Computed values

formula	space group	method	volume per atom [A^3/atom]
CsCaLuF6	F-43m	r²SCAN	19.1
Sr2NbO3N	I4mm	r2SCANh	14.8